[r2SCAN] TiCuAl4 (No. 129): formation energy ΔE_cp relative to the most competing phases = 2 meV/atom, density of states at the Fermi energy = 0.21 per eV per atom
[r2SCAN] BaCaO2 (No. 186): formation energy ΔE_cp relative to the most competing phases = 183 meV/atom
[r2SCAN] ReRu3Si2 (No. 123): formation energy ΔE_cp relative to the most competing phases = 32 meV/atom, density of states at the Fermi energy = 0.35 per eV per atom
[r2SCAN] UGaSi (No. 74): formation energy ΔE_cp relative to the most competing phases = -23 meV/atom, density of states at the Fermi energy = 0.51 per eV per atom